Simulation summary

Calculations on vapor-phase Si2H6 addition to WO2Cl2 producing W(SiH3O)2Cl2 with transition-state theory with Eckart tunneling on PW6B95-D3(BJ)//ωB97X-D3(BJ) (remark: not checked against measurements; spin-contaminated; needs a change of spin, so may be far slower; may be far slower at low pressure; a path in another spin may be far faster; strong spin-orbit coupling is left out) yield a log10 of the rate constant in cm³ molecule⁻¹ s⁻¹ (100 °C, singlet path, high-pressure limit) of -40.1, a log10 of the rate constant in cm³ molecule⁻¹ s⁻¹ (200 °C, singlet path, high-pressure limit) of -34.8, a log10 of the rate constant in cm³ molecule⁻¹ s⁻¹ (300 °C, singlet path, high-pressure limit) of -31.2 and a log10 of the rate constant in cm³ molecule⁻¹ s⁻¹ (400 °C, singlet path, high-pressure limit) of -28.7.
Calculations on the gas-phase reaction SbI → Sb + I with a collision-limit estimate on PBE0-D3(BJ) (remark: not checked against measurements) yield a log10 of an upper bound on the high-pressure rate constant in s⁻¹ (200 °C) of -8.8, a log10 of an upper bound on the high-pressure rate constant in s⁻¹ (300 °C) of -4.8 and a log10 of an upper bound on the high-pressure rate constant in s⁻¹ (400 °C) of -2.0.
Calculations on the decomposition of surface-bound CH2CH(C)O to surface-bound CHCH(C)O and hydrogen adatom on Mo(111) with r2SCAN+rVV10//rev-vdW-DF2 (remark: not checked against measurements) yield a reaction energy (each species adsorbed separately) of -0.41 eV.
With r2SCAN+rVV10, we obtain for the removal of one surface atom as GeBr(g) on Si0.5Ge0.5(100)-(2×1), with one H on each dimer atom, after replacing 4.9 H per nm² by Br (1.23 nm² cell) (remark: not checked against measurements; an upper bound; one random arrangement of the alloy) a removal energy (at the easiest site found, with any ligands taken from the surface) of 5.11 eV.
Calculations on La on Ga's site in ZnInGaO4 in R3m (ordered model, neutral, 1e20 defects/cm³) with HSE06 (partly with r2SCAN force constants) + T-matrix and Boltzmann transport (remark: the same calculation in r2SCAN missed its lab check; the real, disordered material conducts heat much less well) yield a mean phonon-defect scattering rate from the mass change alone (0.5 THz) of 0.0053 ns⁻¹, a mean phonon-defect scattering rate from the mass change alone (1 THz) of 0.089 ns⁻¹, a mean phonon-defect scattering rate from the mass change alone (1.5 THz) of 0.53 ns⁻¹, a mean phonon-defect scattering rate from the mass change alone (2 THz) of 1.9 ns⁻¹, a mean phonon-defect scattering rate from the mass change alone (3 THz) of 3.8 ns⁻¹ and a mean phonon-defect scattering rate from the mass change alone (4 THz) of 36 ns⁻¹.
Calculations on MoSi2 in I4/mmm (C11b structure, under a constant hydrostatic tension of 2 GPa, in tension along [001], other stresses relaxed, stress and strain counted from the hydrostatic state) with r²SCAN (remark: past the first instability in r2SCAN) yield a stiffness of the softest long-wavelength acoustic wave (at 10% tensile strain) of 90.1 GPa and a stiffness of the softest long-wavelength acoustic wave (at 15% tensile strain) of 37.0 GPa.
With optB88-vdW//rev-vdW-DF2, we obtain for breakdown of Ru(C2H5)(CO) already adsorbed on ruthenium (10-11) into Ru(C2H5)* and CO* (remark: the same calculation in rev-vdW-DF2 missed its lab check; the top lies below the separated reactants or products) an activation barrier from the adsorbed reactant of -0.03 eV.
With r2SCAN ΔSCF on r2SCAN+rVV10 geometries, we obtain for a Si atom (in ClSi; bonded to Cl, and to 3 Rh of the surface) of reacted SiH3Cl (split into ClSi (on Rh) and 3 × H (on Rh)) on clean (111) surface of rhodium (coverage 1.01 per nm²) (remark: its lab check passed, but had no case like this; other products may be lower) a core-level Si 2p3/2 binding energy (from the Fermi level, calibrated to one measured line) of 99.70 eV.
With rev-vdW-DF2 on r2SCAN+rVV10 geometries, we obtain for the reaction Si-O + HCl → Si-Cl + H-O of one molecule with one Si-O bond in porous organosilicate glass (SiCOH) with a CH3:Si ratio of 2:3 (Si27C18O45H54 model) (at the bond with the lowest transition state found) (remark: barely checked against measurements; the glass is a bond-switching model; probably about 0.2 eV too low, to judge by coupled cluster on molecules; a higher saddle may lie on the way) an activation barrier (from the molecule's lowest state beside the bond) of 1.25 eV.
With r2SCAN on r2SCAN+rVV10 geometries, we obtain for an O atom (in CH3O3S; bonded to S, and to Si of the surface) of the adsorbed product of the step OH* + MeSO3H → O3SMe* + H2O on α-cristobalite SiO2 (101) with silanol number αOH = 4.9 nm⁻² (single silanols) (coverage 0.61 per nm²) (remark: the product may have lower forms) a Bader charge of O (ground state) of -1.47 e, a Bader charge of O (with the core hole, counting its charge) of -0.84 e and an adsorbate's gain of Bader electrons with the core hole (which overstates the charge transfer) of 0.14.
Calculations on an In atom (neighbours O at 2.09, 2.14, 2.19, 2.19 and 2.64 Å; H at 1.85 Å; nearest metal In at 3.12 Å; 1.85 Å from the defect) at an O vacancy holding one H (charge +1; as H on metal; the missing O was bonded to 3 In; nearest metals In at 1.6 Å, In at 2.2 Å, In at 2.4 Å, In at 3.1 Å and In at 3.8 Å) in am-In2O3 with HSE06 ΔSCF on r2SCAN geometries (remark: not checked against measurements; a learned potential made the glass; includes a lasting rearrangement of the glass; without the cell's charged background, about 0.2 eV higher per unit of positive charge) yield a core-level In 3d binding-energy shift (relative to its element's mean in the defect-free film) of 0.24 eV.
Calculations on the gas-phase reaction [MgI2]2 → 2 MgI2 with a collision-limit estimate on CCSD(T)//PBE0-D3(BJ) (remark: not checked against measurements) yield a log10 of an upper bound on the high-pressure rate constant in s⁻¹ (200 °C) of 1.3, a log10 of an upper bound on the high-pressure rate constant in s⁻¹ (300 °C) of 4.1 and a log10 of an upper bound on the high-pressure rate constant in s⁻¹ (400 °C) of 6.0.
Calculations on a Cl atom (in Cl2Hf; bonded to Hf) of the adsorbed product of the step O-H* + O-HfCl3* → (O)2HfCl2* + HCl (earlier: HfCl4 binds at O-H and loses Cl as HCl) on (0001)-oriented α-Al2O3 with its surface hydroxylated to 15.3 bridging OH per nm² (coverage 0.73 per nm²) with PBEsol ΔSCF on r2SCAN+rVV10 geometries (remark: not checked against measurements; the product may have lower forms) yield a core-level Cl 2p3/2 binding-energy shift (relative to Cl bonded to Hf in gaseous HfCl4) of -3.76 eV.
Calculations on the O(i) defect in hexagonal La2O3 in P-3m1 (charge +1, spin 1/2, about Ci symmetry, nucleus: La with 7 O at 2.29 to 2.73 Å, 2.58 Å from the atom with the most spin, mean of 2 alike) with PBEsol on HSE06 geometries (remark: this charge is never the stable one; the isotropic part lacks core polarization) yield an isotropic ¹³⁹La hyperfine coupling a of -7.38 MHz and an axial ¹³⁹La hyperfine coupling b (A∥ = a + 2b) of 1.40 MHz.
Calculations on Cl-adsorbed NiSi(010) (7.1 atoms/nm² on the bare surface, Pnma setting with b shortest) (1.13 nm² cell) with r2SCAN+rVV10 (remark: a rebuilt layer, which a real surface needn't reach; the starting surface has a lower form) yield a number of broken back bonds in the cell of 11.
Calculations on B diffusing interstitially in cubic Cu in Fm-3m with r2SCAN + harmonic transition-state theory (remark: this method missed its lab check on diffusivities; most of the impurity would be trapped at vacancies, so a measured diffusivity would be lower) yield a log10 of the diffusivity in m²/s (100 °C) of -18.4, a log10 of the diffusivity in m²/s (400 °C) of -12.7, a log10 of the diffusivity in m²/s (800 °C) of -10.1, an activation energy of diffusion (Arrhenius slope at 400 °C) of 0.95 eV and a log10 of the diffusion prefactor D0 in m²/s (400 °C) of -5.6.
With RPBE, we obtain for a vacant Si site on the Ru/Si-terminated (110) facet of RuSi (structure type CsCl) (ideal cut) (remark: the same calculation in r2SCAN missed its lab check on pure metals' adatoms) a migration barrier (along [001]) of 0.67 eV, an activation energy of diffusion, formation plus migration (along [001], stoichiometric crystal at 300 °C) of 2.83 eV, a migration barrier (across [001]) of 1.64 eV and an activation energy of diffusion, formation plus migration (across [001], stoichiometric crystal at 300 °C) of 3.80 eV.
With RPBE on r2SCAN geometries, we obtain for vacancy-mediated Co diffusion in trigonal Nb2N in P-31m (on Nb's site, paired with a vacancy of Nb) a magnetic moment of Co (in the lowest state) of 1.07 μB.
Calculations on a freestanding (110)-oriented tetragonal HfO2 (P42/nmc) thin film with a thickness of 6 cation layers (indexed on a 3.6 × 3.6 × 5.2 Å cell, with 2 H2O taken up on each face per 26 Å² cell) with PBEsol on r2SCAN+rVV10 geometries (remark: the same calculation in r2SCAN+rVV10 missed its lab check; it may have no barrier to the lower form; only metastable) yield a surface energy (mean of both faces, relative to the crystal and free H2O at 0 K) of -0.33 J/m2.
With r2SCAN+rVV10, we obtain for the removal of one surface atom as InCl3(g) on initially bare InP(110), after adsorbing 5.4 Cl per nm² (1.47 nm² cell) (remark: not checked against measurements; a rebuilt layer, which a real surface needn't reach; an upper bound) a removal energy (at the easiest site found, with any ligands taken from the surface) of 3.16 eV.
Calculations on the gas-phase reaction Sn(iPr)(NMe2)3 + HF → Sn(iPr)F(NMe2)2 + HNMe2 with CCSD(T)//PBE0-D3(BJ) (remark: not checked against measurements; the reactants first form a complex; the barrier from the reactants' complex may be much higher) yield an activation enthalpy at 298 K (one step, from separated reactants) of -56.5 kJ/mol.
With r2SCAN+rVV10 with PBEsol's Born charges and ε∞, we obtain for the 4-formula-unit SrTiO3 perovskite supercell with 1 Ba substituted for Sr ((001) film clamped to the lattice of SrRuO3, space group Pm, pseudocubic axes a ≤ b, single domain at 0 K and fixed strain) (remark: this method missed its lab check; for one orientation of the dopants; the cell is polar, so this may be a frozen ferroelectric's response; omits the quantum motion that keeps real SrTiO3 non-polar) a lowest principal static permittivity of 83.1, a middle principal static permittivity of 950 and a highest principal static permittivity of 1340.
Calculations on the Ge PKA in cubic Ge in Fd-3m (bonded to 4 Ge, 144-atom cell at 0 K, kicked along [-1 -0.32 -0.49], 54° from pointing at a bonded neighbour, on a line that passes 0.6 Å from the Ge atom 4.7 Å ahead) with r2SCAN molecular dynamics (remark: not checked against measurements) yield a threshold displacement energy (for any lasting damage) of 13.7 eV and a threshold displacement energy (for a Frenkel pair, not necessarily of the struck atom) of 13.7 eV.
Calculations on CrB-type HfAl in Cmcm ((011) top surface, current in that plane and perpendicular to [100], single crystal with fully diffuse surfaces) with r2SCAN + a Boltzmann size-effect model (remark: not checked against measurements; its bulk resistivity comes from a calculation that missed its lab check) yield a square-wire resistivity at 295 K (5 nm wide) of 86.8 μΩ cm, a square-wire resistivity at 295 K (10 nm wide) of 64.3 μΩ cm and a square-wire resistivity at 295 K (20 nm wide) of 53.0 μΩ cm.
With PBEsol on r2SCAN+rVV10 geometries, we obtain for a free-standing (001) film of 10 cation layers cut from rutile (P42/mnm) TiO2 (2×2 cell, with 2 NH3 taken up on each face per 84 Å² cell) (remark: not checked against measurements) a surface energy (mean of both faces, relative to the crystal and free NH3 at 0 K) of 0.86 J/m2 and an energy change from the bare film (per NH3 taken up, negative if favorable) of -1.187 eV.
With HSE06 (relaxed in HSE06), we obtain for Cl interstitial in amorphous In-Ga-Zn-O (In:Ga:Zn = 4:1:1) (at a site where it rests at charge -1 as a chloride ion, with Cl bonded to Zn at 2.31 Å, Zn at 2.52 Å, In at 2.63 Å, Fermi level at the conduction band minimum, against ½Cl2) (remark: a learned potential made the glass; not checked against measurements; one site in one model; includes a lasting rearrangement of the glass) a formation energy (charge -1) of -0.94 eV.
Calculations on H2O2 adsorbed on a free monolayer of MoS2, with one top S in 16 missing (coverage 0.72 per nm², intact) with r2SCAN+rVV10 (remark: not checked against measurements; at best metastable, as a reacted form is lower in r2SCAN+rVV10) yield an adsorption energy (negative if bound) of -0.30 eV.
Calculations on Al(Me-amd)(CH3) adsorbed on Al/Co-terminated CoAl(110) (Me-amd: N,N'-dimethylacetamidinate) with rev-vdW-DF2 yield a net Bader charge on the adsorbate of 0.56 e, a work function change on adsorption (one adsorbate per 0.91 nm²) of -1.21 eV and a highest harmonic wavenumber of the adsorbate of 3042 cm-1.
With B2GP-PLYP-D3(BJ)//ωB97X-D3(BJ), we obtain for the gas-phase electron-impact dissociative ionization WHF5 + e⁻ → H⁺ + WF5 + 2e⁻ (remark: not checked against measurements) a thermochemical threshold energy at 0 K of 15.52 eV.
Calculations on the O(i) defect in cubic BP (neutral, 1e20 defects/cm³) with r2SCAN + T-matrix and Boltzmann transport (remark: this method missed its lab check; rough, as an atom is too loosely held to be harmonic) yield a lattice thermal conductivity at 300 K (free paths limited by boundaries to 20 nm) of 28.8 W/(m K), a lattice thermal conductivity at 300 K (free paths limited by boundaries to 100 nm) of 70.2 W/(m K) and a lattice thermal conductivity at 300 K (free paths limited by boundaries to 1000 nm) of 142 W/(m K).
Calculations on a Si atom (bonded to 1 O at 1.64 Å and 3 N at 1.74 to 1.81 Å; 0.9 Å into the amorphous Si3N4 from the interface) in a stack of SiO2-covered Si3N4 (model 2) with HSE06 ΔSCF (remark: atoms' shifts narrowly missed their lab check; one small model of the interface; the frozen core made Si's shifts 12% too large in test molecules) yield a core-level Si 2p binding-energy shift (relative to the mean line inside the amorphous Si3N4) of 1.01 eV.
With HSE06 on r2SCAN geometries, we obtain for an extra In atom in amorphous Si3N4 (mean over cells' lowest sites) (remark: not checked against measurements; a learned potential made the glass; the guest binds to a flaw of the glass in some cells) a transition level above valence band (+3/+1) of 1.05 eV.